At the HSE level, the neutral point defect Au_i in Sr8Pd5Au (I-4, tetragonal) (supercell size: 28 atoms) shows a density of states within about 0.4 eV of the Fermi level of 0.390 states/eV per atom.
At the HSE level, NpNi2Ge2 (I4/mmm, tetragonal) (remark: not the ground state) shows a density of states within about 0.2 eV of the Fermi level of 0.482 states/eV per atom, a spin polarisation near the Fermi level of -7.25 % and a largest spin moment on one atom of 3.244 μB.
At the PBE0@PBE level, anti-CdCl2-type Cs2O (11-20) (film thickness 6.2 Å) shows an ionization energy of 3.79 eV.
At the HSE level, Au4In2Sb (11-20) (R-3m, rhombohedral) (film thickness 5.4 Å) shows a theoretical band gap of 0.00 eV.
According to optB86b-vdW, TiSe (11-20) (P-6m2, hexagonal) (film thickness 11.8 Å) has a density of states within about 0.2 eV of the Fermi level of 0.638 states/eV per atom.
According to GGA-PBEsol, ZrCoHg (P-62m, hexagonal) has a volume of 16.8 Å³/atom.
At the optB88-vdW level, SrMg4Ge3 (P4/mmm) shows a density of states within about 0.4 eV of the Fermi level of 0.160 states/eV per atom.
At the PBEsol+SOC level, the neutral point defect Te_Cd (site 2 of 2) in BeCd2Zn5Te8 (R3m, rhombohedral) (supercell size: 48 atoms) (remark: doubtful: the moment doesn't fit the electron count, so bands are partly filled on this k-mesh) shows a net spin moment of the cell of 1.382 μB, a largest spin moment on one atom of 0.332 μB and a largest orbital moment on one atom, in size of 0.009 μB.
At the GGA-PBEsol level, Ag2Al (P21/m, monoclinic) shows a density of states within about 0.2 eV of the Fermi level of 0.258 states/eV per atom.
At the vdW-DF-cx level, the neutral point defect Vac_Ti (site 3 of 4) in ZrTi4VN6 (P1, triclinic) (36-atom simulation cell, with respect to the elemental phases) (remark: doubtful: it includes the strain energy of another functional's geometry) shows a defect formation energy of 3.52 eV.
According to r2SCAN+D3(BJ), the neutral point defect V_Hf (site 3 of 3) in Hf3Ta2S2Se8 (Cm, monoclinic) (30-atom simulation cell, with respect to the elemental phases) has a defect formation energy of 5.61 eV.
According to r2SCAN+SOC, a neutral La vacancy (site 1 of 3) in La5Si2Sb (Fmmm) (32-atom cell, from the pure elements) (remark: doubtful: it includes the strain energy of another functional's geometry) has a defect formation energy of 0.51 eV.
At the HISS+SOC level, K4ZnSb2 (10-10) (R-3m, rhombohedral) (film thickness 5.1 Å) shows a theoretical smallest direct gap of 0.738 eV.
According to HSE, IrB (100) (Cmcm, orthorhombic) (film thickness 10.1 Å) has a work function of 4.99 eV.
At the MACE-MPA-0 (machine-learned potential) level, Cs3K2RbS6 (Imm2, orthorhombic) (remark: doubtful: it relaxed to a cell whose proportions differ from the given one's by over 8%) shows a volume of 40.0 Å³/atom.
At the optB86b-vdW level, InSbSnS (11-20) (R3m, rhombohedral) (film thickness 9.5 Å) (remark: doubtful: it includes the strain energy of another functional's geometry) shows a surface energy of 0.39 J/m2.
At the MACE-MPA-0 (machine-learned potential) level, the point defect Zr_Bi (site 1 of 2) in Ca2Bi2O7 (Imma, orthorhombic) (1 out of 8) shows a substitution energy of -6.10 eV.
At the DFT-LDA level, HgSnBi2 (110) (Fm-3m, cubic) (film thickness 13.5 Å) (remark: doubtful: it includes the strain energy of another functional's geometry) shows a surface energy of 0.39 J/m2.
At the HSEsol level, BaAg2Sn2 (I4/mmm, tetragonal) shows a density of states within about 0.4 eV of the Fermi level of 0.323 states/eV per atom.
According to HSE, the neutral point defect F_i in ordered AlP0.8As0.2 (Cm, monoclinic) (supercell size: 50 atoms) has a theoretical widest gap near the Fermi level of 2.100 eV and a theoretical gap between filled and empty levels of 0.000 eV.
At the GGA-PBEsol level, the neutral point defect Cu_Al (next to 4 Al, 6 Cu and 2 Zr) in ZrCu7Al5 (C2, monoclinic) (supercell size: 26 atoms) shows a density of states within about 0.4 eV of the Fermi level of 0.366 states/eV per atom.
At the r²SCAN level, the neutral point defect V_W (site 1 of 3) in TaNb2W3C3 (P3m1, trigonal) (36-atom simulation cell, with respect to the elemental phases) shows a defect formation energy of 3.44 eV.
At the HSEsol level, the (11-20) surface of Ti4SiC2S (P-6m2) (6.2 Å film) shows a work function of 3.29 eV.
According to SevenNet-l3i5 (machine-learned potential), CaLa2HfO6 (010) (P21/c, monoclinic) (film thickness 11.9 Å) has a surface energy of 0.91 J/m2.